DFT results

alpha-cristobalite SiO2 (101) surface carrying 4.9 × 10¹⁴ single silanols/cm², band of the Hf-O stretch of O bonded to Hf and O (mixed with the bend of OH bonded to Hf and Si; 2 modes per cell) at the reacting site after the step O-HfCl3* + H2O2 → O-HfCl2(OOH)* + HCl (earlier: HfCl4 binds at O-H and loses Cl as HCl), supercell cross-section 1.6 nm² by DFT-PBEsol (remark: not checked against measurements; the product may have lower forms; less sure, as it couples to atoms that were held) → out-of-plane IR intensity per cell 0.7 km/mol